Computed values

r2SCAN + one-dimensional multiphonon theory with HSE06 coupling run on β-N4Si3, germanium atom occupying a silicon lattice site adjacent to a phosphorus atom occupying a silicon lattice site, total magnetic moment 0 μB for q = +1 and 1 μB for q = 0 (remark: one charge is never the lowest (negative U); from an extrapolated curve; near or past the s-wave limit, so it only shows fast capture; such values missed their lab check badly, and real capture can be far faster) finished: direct MPE electron capture cross section at room temperature (initial charge +1) = 2e-12 cm²
HSE06 + one-dimensional multiphonon theory run on ceria (CeO2) (space group Fm-3m, #225), scandium atom occupying a cerium lattice site, total magnetic moment 3 μB for q = +2 and 2 μB for q = +1 (remark: the same atoms are lower as another defect; from an extrapolated curve; such values missed their lab check badly, and real capture can be far faster) finished: direct nonradiative multiphonon hole capture cross section at room temperature, initial charge state +1 = 1.4e-16 cm², direct nonradiative multiphonon hole capture cross section at T = 150 K, initial charge state +1 = 4.6e-17 cm², direct nonradiative multiphonon hole capture cross section at T = 450 K, initial charge state +1 = 2.1e-16 cm², direct multiphonon rate coefficient for hole capture at room temperature into the defect with initial charge q = +1 = 1.4e-09 cm³/s, thermal activation energy of σ_p near 300 K, hole capture by the defect in charge state +1 = 0.03 eV
HSE06 + one-dimensional multiphonon theory run on 4H-SiC (space group P63mc), S on C's site next to a vacancy of Si, on the hexagonal site of C and the quasi-cubic site of Si, net spin 1 μB at charge -1 and 0 μB at charge -2 (remark: the carrier changes its orbital on the way; from an extrapolated curve; other routes probably dominate; such values missed their lab check badly, and real capture can be far faster) finished: direct nonradiative multiphonon hole capture cross section at room temperature, initial charge state -2 = 7.1e-24 cm², direct nonradiative multiphonon hole capture cross section at T = 150 K, initial charge state -2 = 6.5e-24 cm², direct nonradiative multiphonon hole capture cross section at T = 450 K, initial charge state -2 = 2e-23 cm², direct multiphonon rate coefficient for hole capture at room temperature into the defect with initial charge q = -2 = 6.5e-17 cm³/s, thermal activation energy of σ_p near 300 K, hole capture by the defect in charge state -2 = 0.04 eV
DD-r2SCAN + one-dimensional multiphonon theory with HSE06 coupling run on wurtzite AlN (space group P63mc, #186), selenium atom occupying a nitrogen lattice site, total magnetic moment 0 μB for q = +1 and 1 μB for q = 0 (remark: from an extrapolated curve; near or past the s-wave limit, so it only shows fast capture; such values missed their lab check badly, and real capture can be far faster) finished: direct MPE electron capture cross section at room temperature (initial charge +1) = 9.3e-13 cm²